Compound & Space group & System & Method & Density of states within about 0.2 eV of the Fermi level [states/eV per atom] & Mean Fermi velocity [10⁵ m/s] & Energy relative to the unstrained cell [meV/atom] & Mean in-plane stress, positive in tension [GPa] \\
\hline
NbMoN2 & P-3m1 & +2% (10-10) biaxial strain, out-of-plane dimension fixed & PBEsol & 0.404 & 5.863 & 20.80 & 16.36 \\